Q: What does rev-vdW-DF2 give for the surface reaction AlH2(CH3)* → AlH2* + CH3* on η2 CuAl(001) (Al/Cu termination, b < c < a setting)?
A: The Al-C bond length in the transition state (breaking bond) is 2.06 Å, the rigid-slab imaginary frequency at the first-order saddle point, given as a positive number is 87 cm-1, the net Bader charge of the adsorbate at the transition state is -0.37 e and the ZPE difference between transition state and initial state is -0.04 eV.